1. Cr1 Fr1 Se2 (R3m), (11-20) surface, 7.7-Å-thick slab: r²SCAN ionization energy 2.45 eV
2. ordered Sc0.5In0.5N (Pmma), (100) surface, 11.3-Å-thick slab: HSE ionization energy 4.18 eV
3. Ag1 B1 Hg2 Se4 (I-4), (100) surface, 14.4-Å-thick slab: HSE ionization energy 5.97 eV
4. Sc3GaAlN5 (Imm2), (010) surface, 6.6 Å film: HSE ionization energy 4.58 eV
5. H1 N1 Sr1 (Pnma), (001) surface, 11.1-Å-thick slab: r²SCAN ionization energy 2.55 eV
6. Zn2GeTe4 (I-42m), (101) surface, 5.3 Å film: WC ionization energy 5.16 eV
7. As2 B1 Ga2 Sb1 (Imm2), (100) surface, 3.9-Å-thick slab: HSE ionization energy 5.58 eV
8. As1 La1 S1 Sr1 (R3m), (11-20) surface, 8.6-Å-thick slab: GGA-PBEsol ionization energy 3.68 eV